Simulation summary

crystal & system & functional & remark & result \\
\hline
HfO2 with the monoclinic P21/c structure, Ga acceptors on 18.8% of the cation sublattice, O-site vacancies (4.69%) providing charge compensation & 0 GPa, Hf26Ga6O61 quasirandom supercell, single configuration & HSE06 on r2SCAN+rVV10 geometries & not checked against measurements & calculated band-gap energy (counting any defect levels) 5.5 eV \\
monoclinic (P21/c) Hf0.5Zr0.5O2 with Lu on 6.25% of the cation sites and compensating vacancies on 1.56% of the O sites & stress-free, one quasi-random Hf15Zr15Lu2O63 cell & PBEsol & not checked against measurements & calculated band-gap energy (counting any defect levels) 3.4 eV \\
Ti-substituted Pca2₁ HfO2, 6.25% of cation sites & coherent with the (111) plane of the polar phase at -3% biaxial strain, in its own most stable orientation, one SQS supercell (Hf30Ti2O64) & LDA & not checked against measurements & calculated band-gap energy (counting any defect levels) 3.1 eV \\
anatase TiO2 with 1 Sr for Ti and 1 O vacancy in 12 formula units & lowest arrangement found, stress-free, space group P1 & r2SCAN+rVV10 & not checked against measurements; the anatase cell is partly reconstructed & calculated band-gap energy 3.0 eV \\